Calculated properties

Task: estimate the PET-MAD-S 1.6 (machine-learned potential) result for the As_Te defect (site 1 of 4) in HfZr2Se2Te4 in No. 1 (on 1 of 16 sublattice sites) (remark: doubtful: it includes the strain energy of another functional's geometry).
Answer: substitution energy 0.92 eV

Q: What does r2SCAN give for CsAsH2 (0 1 0) in No. 8 (11.9 Å thick layer)?
A: The electron affinity is 1.36 eV.

Q: What does r2SCAN+SOC give for the W_Sc defect in scandium zirconium telluride ScZrTe in No. 129 (on 1 of 8 sublattice sites)?
A: The density of states within about 0.4 eV of the Fermi level is 0.681 states/eV per atom.

Q: What does optPBE-vdW give for the neutral Vac_Tl defect (site 1 of 2) in Tl2BiAsTe4 in No. 10 (relative to the pure elements, supercell of 32 atoms) (remark: doubtful: it includes the strain energy of another functional's geometry)?
A: The formation energy is 1.04 eV.

Task: estimate the r2SCAN result for a (110) film of Ca-Nb-Rh compound CaNbRh2 (about 9 Å thick, orientation given in the ordered crystal's axes, with strontium in place of the outermost calcium).
Answer: work function 3.06 eV

Q: What does r2SCAN give for the Ga_Al defect in yttrium aluminum carbide Y3AlC3 in No. 51 (on 1 of 4 sublattice sites)?
A: The substitution energy is -0.14 eV.

Q: What does optPBE-vdW give for the Ga_Pt defect in Fe-Pt-Pd-Ni compound FePtPdNi5 in No. 38 (on 1 of 4 sublattice sites)?
A: The density of states within about 0.4 eV of the Fermi level is 1.143 states/eV per atom, the net spin moment of the cell is 24.19 μB and the largest spin moment on one atom is 2.930 μB.

Task: estimate the r2SCAN result for the rubidium potassium molybdenum selenide Rb5KMo2Se8 in No. 111.
Answer: density 3.828 g/cm³, mean distance to the nearest neighbour 2.747 Å, lattice constant a 8.289 Å, lattice constant c 8.146 Å, mean distance from K to its 4 nearest neighbours 3.298 Å and mean distance from Rb to its 4 nearest neighbours 3.378 Å

Q: What does r2SCAN give for the N_O defect in H2MnOCl2 in No. 62 (on 1 of 8 sublattice sites)?
A: The substitution energy is 3.52 eV.

Q: What does PBEsol give for a (11-20) film of Ba-Pd-Zn compound Ba6Pd2Zn (about 8 Å thick, orientation given in the ordered crystal's axes, with calcium in place of the outermost barium)?
A: The mean distance to the nearest neighbour is 2.924 Å, the height between the outermost atoms is 5.158 Å and the distance from a replaced site to the nearest atom of the rest of the film is 2.780 Å.

Task: estimate the r2SCAN result for the lead aluminum sulfide PbAl2S4 in No. 125.
Answer: volume 23.3 Å³/atom

Q: What does HSE06 give for Sc5GeTe4 (1 0 0) in No. 87 (18.2 Å thick layer)?
A: The calculated band gap is 0.00 eV.